DFT results

AlTiAu2 (Fm-3m, No. 225) by the RPA on formation and cohesion (on PBEsol's orbitals) (remark: from hcp Ti) -> formation energy in the random phase approximation -0.47 eV per atom
Bi2Ca (Cmmm, No. 65) by the RPA on formation and cohesion (on PBEsol's orbitals) -> formation energy in the random phase approximation -0.54 eV per atom, cohesive energy in the random-phase approximation 2.72 eV per atom
orthorhombic perovskite yttrium scandate by the RPA on formation and cohesion (on PBEsol's orbitals) -> formation energy in the random phase approximation -3.84 eV per atom, cohesive energy in the random-phase approximation 6.81 eV per atom
BaCd2Sn2 (I4/mmm) by the RPA on formation and cohesion (on PBEsol's orbitals) (remark: from white Sn) -> formation energy in the random phase approximation -0.46 eV per atom